DFT results

With r2SCAN molecular dynamics, we obtain for the recoil ejection of OH from the surface of chlorinated α-Al2O3(0001), with 5.1 terminal Cl and 5.1 bridging OH per nm² (10.66 eV center-of-mass recoil of OH along the outward normal, with its O atom 2.63 Å below the highest atom and 3 O-Al bonds to the substrate, cell area 1.37 nm², T = 0 K, one trajectory) a vertical displacement of OH at 4.97 fs of 0.54 Å, a vertical displacement of OH at 10.11 fs of 1.05 Å, a vertical displacement of OH at 16.09 fs of 1.54 Å, a vertical displacement of OH at 24.46 fs of 2.03 Å, a vertical displacement of OH at 36.46 fs of 2.55 Å and a vertical displacement of OH at 49.96 fs of 3.05 Å. With r2SCAN molecular dynamics, we obtain for the recoil ejection of OH from the surface of rearranged form of amorphous HfO2 with F, then modified (added HF: 3.3 per nm²) (8.114 eV center-of-mass recoil of OH along the outward normal, with its O atom 3.07 Å below the highest atom and 3 O-Hf bonds to the substrate, cell area 1.19 nm², T = 0 K, one trajectory) (remark: a learned potential made the glass) a vertical displacement of OH at 5.74 fs of 0.54 Å, a vertical displacement of OH at 12.19 fs of 1.07 Å, a vertical displacement of OH at 18.68 fs of 1.50 Å, a vertical displacement of OH at 29.12 fs of 2.03 Å, a vertical displacement of OH at 42.58 fs of 2.54 Å and a vertical displacement of OH at 58.92 fs of 3.04 Å.